ordered Sn$_{0.375}$Si$_{0.625}$ [Cmm2, orthorhombic], +1% uniaxial strain along [100]
functional: GGA-PBEsol
lattice constant a: 8.267 Å
lattice constant b: 8.272 Å
lattice constant c: 5.851 Å
density: 4.122 g/cm³
mean distance to the nearest neighbour: 2.474 Å
shortest distance from Si to its first shell of neighbours: 2.407 Å

ZnSiN$_{2}$ [P-6m2, hexagonal], at 4 GPa
functional: rev-vdW-DF2
lattice constant a: 3.163 Å
lattice constant c: 5.279 Å
density: 4.410 g/cm³
mean distance to the nearest neighbour: 1.826 Å
shortest distance from Si to its first shell of neighbours: 1.826 Å
longest distance from Si to its first shell of neighbours: 1.826 Å

CaLiSi [P4/nmm, tetragonal]
functional: GGA-PBEsol
energy of formation: -0.31 eV per atom

PdCuIn [P3m1]
functional: SevenNet-l3i5 (machine-learned potential)
lowest optical phonon at the zone centre (negative if imaginary): 63.38 cm⁻¹

ordered Ga$_{1.5}$Al$_{0.5}$NAs [Cmm2, orthorhombic]
functional: MACE-MPA-0 (machine-learned potential)
remark: doubtful: it relaxed to a cell whose proportions differ from the given one's by over 8%
energy of formation: -0.29 eV per atom

ordered Sc$_{0.5}$In$_{0.5}$N [Pmn2$_{1}$, orthorhombic], +2.4% uniaxial strain along [001]
functional: r²SCAN+D3(BJ)
volume: 14.9 Å³ per atom

Mg$_{2}$FeB$_{6}$ [C2/m, monoclinic]
functional: MACE-MPA-0 (machine-learned potential)
remark: without LO-TO splitting
top optical phonon: 866 cm⁻¹

GaAl2N2As [P3m1]
functional: GGA-PBEsol
bulk modulus: 123 GPa

ordered Ge$_{0.5}$Sn$_{0.5}$O$_{2}$ [Cmmm, orthorhombic]
functional: HSE06@PBE
computed band gap: 2.76 eV

Li$_{4}$CaN$_{2}$ [I4$_{1}$/amd, tetragonal], +1.2% biaxial strain in the (001) plane
functional: SevenNet-l3i5 (machine-learned potential)
energy relative to the unstrained cell: 1.486 meV/atom
mean in-plane stress, positive in tension: 1.487 GPa

BiP6 [C2/m], +0.5% uniaxial strain along [001]
functional: GGA-PBEsol
longest distance from P to its first shell of neighbours: 2.890 Å
mean transverse strain: -0.079 %

Ba$_{2}$CaTeO$_{6}$ [I4/m, tetragonal]
functional: PET-OMAD-S (machine-learned potential)
remark: doubtful: the cell is unstable against strain in DFT
elastic constant C44: 25.28 GPa
Poisson's ratio (Hill average): 0.317
longitudinal speed of sound in a polycrystal: 5.347 km/s
transverse speed of sound in a polycrystal: 2.765 km/s
elastic Debye temperature: 373.4 K